Calculated properties

HISS run on LaZr2Sn [Cmcm] finished: calculated VBM–CBM gap = 0.00 eV